First-principles data

With r2SCAN+U, we obtain for CdRhPuO6 (P-31c) a mean Bader atomic volume of cadmium of 14.2 Å³, a mean Bader atomic volume of rhodium of 11.3 Å³, a mean Bader atomic volume of plutonium of 13.3 Å³ and a mean Bader atomic volume of oxygen of 12.9 Å³.
Calculations on CsKNi2Cl8 (R-3) with r2SCAN+U+rVV10 yield a magnetic moment of 0.00 μB/atom.
Calculations on Pd3S2 (C2/c, no. 15) with r2SCAN yield an optical absorption per unit volume of a small spherical particle in water between 400 and 700 nm of 24 μm²/μm³ and an optical absorption per unit volume of a small spherical particle in water between 700 and 1350 nm of 6.2 μm²/μm³.
With r2SCAN, we obtain for C3P3Ti2V4 (C2/c, no. 15) a computed band gap E_g of 0.00 eV.
Calculations on BiP2S6Tl (P21, no. 4) with r2SCAN yield a m_e* (DOS) of 4.2 m₀, a conduction-band effective DOS at room temperature of 2.2e+20 cm⁻³, an energy separation between the two lowest conduction bands of 0.01 eV, a hole mass of 1.9 m₀, a hole density-of-states effective mass of 2.3 m₀ and a VB effective density of states at room temperature of 8.9e+19 cm⁻³.
With r2SCAN, we obtain for As4HfNi3PdTiZr (Pm, no. 6) a d_NN(Ni–As) of 2.34 Å, a d_NN(Pd–As) of 2.49 Å, a d_NN(Ti–As) of 2.50 Å, a d_NN(Hf–Ni) of 2.69 Å and a d_NN(Zr–As) of 2.73 Å.
Calculations on Ba2Bi2Ca2S (I4/mmm, no. 139) with GW (G0W0 from r2SCAN) yield a computed minimum vertical gap between the valence and conduction bands of 1.34 eV, a renormalisation factor Z at the valence-band maximum of 0.76, a renormalisation factor Z at the conduction-band minimum of 0.77, a computed SOC-corrected band gap of 0.83 eV and a computed min. direct gap (incl. SOC) of 0.83 eV.
Calculations on K3Na2NpO6 (C2/m, no. 12) with r2SCAN yield a m_e* (DOS) of 45 m₀, a conduction-band effective DOS at room temperature of 7.7e+21 cm⁻³, an energy separation between the two lowest conduction bands of 0.87 eV, a hole mass of 6.3 m₀, a hole density-of-states effective mass of 8.3 m₀ and a VB effective density of states at room temperature of 6e+20 cm⁻³.
Calculations on CSb2Ti6 (I4/mmm, no. 139) with r2SCAN yield an average Ti Bader charge of 0.93 e, an average C Bader charge of -2.19 e and an average Sb Bader charge of -1.68 e.
With r2SCAN+rVV10, we obtain for C6H2NF5 (Cc, no. 9) a hole mass m_h at 3 degrees from [101] of 3.0 m₀, an effective hole mass parallel to b of 13 m₀ and a hole mass m_h at 16 degrees from [10−1] of 35 m₀.
Calculations on CaFeP4O12 (C2/c) with r2SCAN+U yield a calcium electric field gradient (V_zz) of -1.84 ×10²¹ V/m², a Ca quadrupolar asymmetry parameter η_Q of 0.24, a size of the Ca NMR quadrupolar coupling C_Q of 1.82 MHz, a frequency of the uppermost Ca NQR line of 0.388 MHz, an iron electric field gradient (V_zz) of 17.0 ×10²¹ V/m² and a Fe quadrupolar asymmetry parameter η_Q of 0.05.
Calculations on CdCl5KMn (C2/c, no. 15) with HSE06 yield a largest unsigned sphere-projected magnetic moment among manganese sites of 4.34 μ_B.
Calculations on LaYCu2As4 (P4mm) with r2SCAN yield an interband ε_2 at 0.5 eV of 32, an interband ε_2 at 0.75 eV of 16, an interband ε_2 at 1 eV of 11, an interband ε_2 at 1.25 eV of 11, an interband ε_2 at 1.5 eV of 9.4 and an interband ε_2 at 2 eV of 11.
With r2SCAN+rVV10 shifted to the HSE06 gap, we obtain for NdTe2Tl (R-3m, no. 166) a n(0) of 2.99, a high-frequency dielectric constant ε_∞ of 8.96, a n(589 nm) of 3.53, a Δn (long-wavelength limit) of 0.018, a birefringence Δn at 589 nm of 0.016 and a direct absorption edge (α = 1 μm⁻¹) of 2.20 eV.
Calculations on Y8ZnP3Te4 (R-3m) with r2SCAN+rVV10 yield an Y-4d N(E_F) per eV per Y atom of 0.41, a Zn-3d N(E_F) per eV per Zn atom of 0.006, a P-3p N(E_F) per eV per P atom of 0.038, a Te-5s N(E_F) per eV per Te atom of 0.003 and a Te-5p N(E_F) per eV per Te atom of 0.060.
Calculations on AuGe2LaPd (P4/nmm, no. 129) with r2SCAN yield a mean Bader atomic volume of lanthanum of 21.9 Å³, a mean Bader atomic volume of palladium of 20.4 Å³, a mean Bader atomic volume of gold of 22.6 Å³ and a mean Bader atomic volume of germanium of 17.9 Å³.